First-principles data

According to DFT (r2SCAN), monoclinic Hg$_{2}$MgZn$_{7}$Se$_{2}$Te$_{8}$ in Cm, #8 (remark: doubtful: it includes the strain energy of another functional's geometry) has an E$_{mix}$ (ref. HgZn$_{4}$SeTe$_{4}$ and HgMg$_{4}$SeTe$_{4}$, both R3m) of -13.81 meV atom⁻¹.